First-principles data

When Li-doped CuI (10^17.9 cm⁻³) grown at 100 °C with an anion share of 0.8 is calculated with VASP (PBEsol with hybrid band edges), the log10 of the holes per cm³ is 18.24, the acceptor level is 0.150 eV and the log10 of the compensating charge per cm³ is 14.42.
We ran VASP (PBEsol with hybrid band edges) on Nb-doped MoSe2 (10^20.7 cm⁻³) grown at 1100 °C with an anion share of 0.6 and found that its log10 of the holes per cm³ is 20.70, its acceptor level is 0.147 eV, its log10 of the solubility per cm³ is 20.77 and its supersaturation is -0.0432 eV.
When 10^19.2 cm⁻³ Al-doped 4H-SiC from growth at 1600 °C and anion share 1 is calculated with our DFT code (r2SCAN), the log10 of the holes per cm³ is 18.44, the acceptor level is 0.160 eV, the log10 of the compensating charge per cm³ is 12.71, the log10 of the solubility per cm³ is 20.07 and the supersaturation is -0.621 eV.
We ran VASP (PBEsol with hybrid band edges) on CdTe co-doped with 10^19.2 cm⁻³ As and 10^19 cm⁻³ Cl and grown at 1000 °C with an anion share of 0.3 and found that its log10 of the holes per cm³ is 17.93, its acceptor level is 0.0729 eV, its log10 of the solubility per cm³ is 19.27 and its supersaturation is -0.0433 eV.